Computed values

Formula	System	Functional	Remark	²⁹Si Fermi contact term [MHz]	Axial component b of the ²⁹Si hyperfine tensor (A∥ = a + 2b) [MHz]
diamond cubic Si	bismuth-gold pair (Bi$_\text{Si}$–Au$_\text{Si}$), charge +1, spin 3/2, about C3v symmetry, nucleus: Si with 4 Si at 2.35 to 2.36 Å, 5.92 Å from the atom with the most spin, mean of 6 alike	r2SCAN on HSE06 geometries	the ground state is unsure; the isotropic part lacks core polarization	-6.86	-1.49
4H-CSi	fluorine-boron pair (F$_\text{i}$–B$_\text{Si}$), 4H polytype, charge -1, spin 1/2, on the quasi-cubic site of Si, about C1 symmetry, nucleus: Si with 4 C at 1.83 to 1.91 Å, 1.83 Å from the atom with the most spin	PBEsol on HSE06 geometries	this charge is never the stable one; the isotropic part lacks core polarization	-32.7	-0.94